compound  symmetry  case  theory  remark  result  measured
LiSrCl3  Cmcm  -  r2SCAN0  -  net spin moment 0.0 μB per atom  -
Th2MnFeCo2Si4  P-4m2  -  r2SCAN  -  V/N 16 A^3/atom  -
Mg3V5O8  P42/mmc  -  r2SCAN+U  -  bulk elastic modulus 179 GPa  -
Y2TiSnO6  P21/m  -  r2SCAN+rVV10  -  heat of formation -3.3 eV atom⁻¹  -
rock-salt LiCl  Fm-3m  -  r2SCAN+rVV10  -  crystal density 2.15 g/cc; formation energy ΔEcp relative to the most competing phases -2022 meV per atom; crystal binding energy relative to isolated atoms 3.59 eV atom⁻¹  density 2.07 g/cm³ (rock-salt), cohesive energy 682 kJ/mol (heats of formation)
Mn5P2Te2  P-3m1  -  r2SCAN  -  V/N 20 A^3/atom  -
K2PrCl5  Pnma  -  HSE06  4f levels left out  calculated min. direct gap 6.09 eV  -
Nb4Co2N  Fd-3m  -  r2SCAN  -  maximum on-site magnetic moment 1.41 μB; magnetization 0.36 T; magnitude of the spin polarisation P at the Fermi energy 74 %; ferromagnetic stabilization energy relative to the lowest competing magnetic order 42 meV per magnetic atom  -
TiMnH  P4/nmm  -  r2SCAN  -  crystal density 5.17 g/cc; crystal binding energy relative to isolated atoms 3.72 eV atom⁻¹; DOS at the Fermi level 0.494 per eV per atom  -
orthorhombic CaVO3  -  double counting: following, kelvin: 600  PBEsol+DMFT at 600 K  -  magnetic-ion character at the poorer band edge in DMFT, set to 0 if gapless or if a wide band determines the gap 0.00 %  -
ZrTiO4  C2/m  -  r2SCAN  -  crystal density 4.21 g/cc; formation energy ΔEcp relative to the most competing phases 44 meV per atom; crystal binding energy relative to isolated atoms 7.11 eV atom⁻¹  ZrTiO4 (orthorhombic, Pbcn): density 5.15 g/cm³ (theoretical density from unit cell)
CrMo5Te6  Pm  -  r2SCAN+rVV10  -  crystal density 6.64 g/cc; crystal binding energy relative to isolated atoms 4.27 eV atom⁻¹  -